* Y2WN4 (space group Fddd), on the lattice of La2WN4: vdW-DF2 computed Eg (direct) 1.244 eV
* Zr2NbTiSi4 (space group Pm): MACE-MPA-0 (machine-learned potential) E_form -0.80 eV/atom